crystal & space group & theory & net magnetic moment μ [μ_B/atom] \\
\hline
rhombohedral ZrSc$_{16}$Ge$_{15}$O$_{56}$ & R-3m & r2SCAN meta-GGA & 0.00 \\
monoclinic CBrF$_{3}$ & P2$_{1}$/c & r2SCAN+rVV10 & 0.00 \\